| compound | symmetry | method | formation energy [eV per atom] |
|---|---|---|---|
| CaPtAsN | P4/nmm | DFT-LDA | -0.7 |